Computed values

In<sub>2</sub>Al<sub>3</sub>P<sub>2</sub>As<sub>3</sub> (R3m), -0.5% biaxial strain parallel to (11-20) | RPBE | electron effective mass m*: 0.09 m_0
Sr2MnO4 (I4/mmm), +2% uniaxial strain along [110] | DFT-PBEsol (remark: doubtful) | electron effective mass m*: 0.38 m_0
SrMgHfPbO<sub>6</sub> (Pmm2) | DFT-PBEsol | electron effective mass m*: 0.45 m_0
AlInGa2S6 (R3), +1.2% biaxial strain in the (0001) plane | DFT-PBEsol | electron effective mass m*: 0.10 m_0